DFT results

Ir4Be3Si (I4/mmm), (001) surface
functional: r²SCAN
specific surface energy: 2.68 J/m^2

ThNi4Al (Cmmm)
functional: r²SCAN
elastic shear modulus: 64 GPa
Young modulus: 170 GPa